Computed values

formula & space group & case & theory & remark & result & lab value \\
\hline
LaAu$_2$Ag$_2$ & I4/mmm & (101) face, 11.5 Å film & HSE & - & work function Φ 4.02 eV & - \\
PdAu & C2/m & neutral interstitial H atom (H$_{\mathrm{i}}$), 36-atom cell, Au-rich & PET-OMat-S (machine-learned potential) & - & defect formation enthalpy ΔH$_f$ -0.10 eV & - \\
TiPbO$_4$ & I4$_1$md & neutral Ti vacancy (V$_{\mathrm{Ti}}$), 24-atom cell, from the pure elements & r²SCAN+rVV10 & doubtful: the cell's symmetry or starting geometry may have kept it from a lower structure & defect formation enthalpy ΔH$_f$ 16.57 eV & - \\
SnZnGe$_2$O$_6$ & R3 & neutral O vacancy (V$_{\mathrm{O}}$) (2-fold site), 40-atom cell & LDA & - & DOS near E$_F$ (about ±0.4 eV) 0.011 states/eV per atom & - \\
super-Cmcm InSb & - & Se substitutional on Sb (Se$_{\mathrm{Sb}}$) (6-fold site), 1 in 12 & GGA-PBEsol & - & a 6.017 angstrom; length of lattice vector b 6.134 angstrom; length of lattice vector c 17.65 angstrom; doped-site bond distance d$_{avg}$, averaged over the 6 nearest neighbours 2.980 angstrom; volumetric strain based on volume per atom -0.323 % & - \\
Ta$_2$NbWC$_2$ & P3m1 & - & HSE & - & DOS near E$_F$ (about ±0.4 eV) 0.276 states/eV per atom & - \\
CdSnGeO$_5$ & C2/c & neutral Sn vacancy (V$_{\mathrm{Sn}}$), 32-atom cell, from the pure elements & MACE-MPA-0 (machine-learned potential) & - & defect formation enthalpy ΔH$_f$ 10.86 eV & - \\
Ru$_2$GaB & P2$_1$/m & - & GGA-PBEsol & - & DOS near E$_F$ (about ±0.4 eV) 0.424 states/eV per atom & - \\
GaP & P4$_2$/mnm & (100) face, 13.3 Å film & GGA-PBEsol & - & specific surface energy 0.57 J m-2 & GaP (F-43m): surface energy 2.6 J/m² (single crystal, (100) face, indentation bend fracture) \\
SrScAs & P4/nmm & (100) face, 19.1 Å film & r²SCAN+D3(BJ)-ATM & - & work function Φ 3.18 eV & - \\
TiSi$_7$C$_8$ & Cm & neutral Ti interstitial (Ti$_{\mathrm{i}}$), 64-atom cell & optB88-vdW & - & calculated largest spacing between adjacent energy levels near the Fermi level 1.375 eV; calculated highest occupied to lowest unoccupied eigenvalue gap 0.193 eV & - \\
ZrTa$_2$Pt$_2$Se$_{10}$ & P$\bar{3}$m1 & neutral Pt vacancy (V$_{\mathrm{Pt}}$), 45-atom cell, from the pure elements & HSE06+D3(BJ) & doubtful: it includes the strain energy of another functional's geometry & defect formation enthalpy ΔH$_f$ 3.87 eV & - \\